Computed values

[r2SCAN+rVV10] BaAgO₂Cl (Cmcm, no. 63): formation energy = -1.64 eV/atom
[r2SCAN+U] Rb2LiFeF6 (P-3m1): formation energy = -2.94 eV/atom
[DFT (r2SCAN)] MgRu2O6 (P312): density = 5.88 g/cm³, cohesive energy = 4.95 eV/atom, states at Fermi level = 0.082 per eV per atom
[DFT-PBE] BaAu2Ge2 (I4/mmm): volume = 23.5 Å³/atom
[optB86b-vdW] Pb₂(BF₄)IF₂ (Cmm2, no. 35): calculated excess of a free layer's least direct gap over its band gap = 0.14 eV, depth of a free layer's highest filled level below the vacuum's = 7.83 eV, step in the vacuum level across a free layer = 2.15 eV, calculated excess of a free layer's band gap over the crystal's = 0.00 eV, net moment of a free layer = 0 μB per nm²
[r2SCAN+U] Lu3Cr2F15 (R-3m): density = 4.47 g/cm³, energy above competing phases = 46 meV/atom
[DFT (r2SCAN)] YPdSi (Pmmn, no. 59): density = 6.60 g/cm³, energy above competing phases = -42 meV/atom, cohesive energy = 5.35 eV/atom, states at Fermi level = 0.29 per eV per atom
[r2SCAN+rVV10] Rb₂VRh₃As₄ (P4₂/mcm, no. 132): volume = 22.6 Å³/atom